First-principles data

Formula	Space group	System	observed	Theory	Remark	Result
intermetallic BaAu₂In₂(113) surface	Pnma, #62	-	-	r²SCAN	-	surface formation energy 0.65 J m⁻²
indium zirconium nitride InZr₃N₂	P6₃/mmc, #194	(0001) face, slab: large	-	BEEF-vdW, on RPBE's structures	-	adsorption energy ΔE_ads of CO calculated with the BEEF-vdW functional -3.34 eV
Pt	Pm-3m, #221	no spin	Pt (phase not stated): band gap = 0 eV (a metal, no gap)	r²SCAN	-	computed electronic band gap 0.00 eV
tantalum niobium oxide TaNbO₅	Pnma, #62	-	-	HSE06	-	average volume per atom 17.7 Å³ per atom
CdC₄N₂H₁₄Br₄	P2₁/c, #14	-	-	r²SCAN+D4	-	mass density 2.91 g/cm^3; energy above the convex hull of competing phases 47 meV/atom
thallium neodymium telluride TlNdTe₄	P4/nbm, #125	-	-	HSE06+D3	4f levels left out	computed electronic band gap 0.55 eV
Bi₂O₂Se(001) surface	I4/mmm, #139	against: CdTe	Bi2O2Se (I4/mmm): ionisation energy = 5.1 eV (n-type, valence band level)	HSE06, as a correction to r²SCAN+rVV10	about 1.2 eV less on a face of like energy	ionization potential from the HSE06 hybrid functional 5.83 eV; E_vac − EC (HSE06) 4.68 eV
Nd2Ti2O5Se2	I4/mmm	-	-	r²SCAN+rVV10	-	average volume per atom 16.4 Å³ per atom
chalcopyrite CdSiAs₂	I-42d, #122	-	band gap = 1.52 eV (chalcopyrite, 300 K, direct, undoped), band gap = 1.6 eV (chalcopyrite, 298 K)	HSE06	-	computed direct band gap 1.44 eV; computed Eg (with SOC) 1.39 eV
YRu3Si2	P6/mmm	(30-31) surface	-	r²SCAN	-	surface formation energy 2.07 J m⁻²
BiSiTe₃	P-31m, #162	-	-	the RPA on parting layers (on PBEsol's orbitals, with r²SCAN+D4's spacing and relaxation)	-	RPA interlayer binding energy 15.4 meV Å⁻²
Al₃₁LuSb₁₆P₁₆(210) surface	C2, #5	-	-	r²SCAN	-	surface formation energy 0.78 J m⁻²
intermetallic ErPt(101) surface	Pnma, #62	-	-	r²SCAN	-	surface formation energy 1.36 J m⁻²
lithium titanium vanadium oxide LiTiVO₄	P4₃22, #95	-	-	r²SCAN+U	-	average volume per atom 10.4 Å³ per atom
intermetallic Cu₅Al₆(123) surface	Immm, #71	-	-	r²SCAN	-	surface formation energy 0.99 J m⁻²
lanthanum indium selenide La₅InSe₄	I4/m, #87	-	-	PBEsol	-	magnetic moment per atom 0.00 μB/atom